According to PBE+D3, SbB2As3 (P-6m2) (remark: doubtful: it includes the strain energy of another functional's geometry) has an E_form of 0.4 eV atom⁻¹.
At the SevenNet-0 (machine-learned potential) level, Nb3CoPd2Ge3 (Amm2) shows a bulk modulus B_0 of 154 GPa.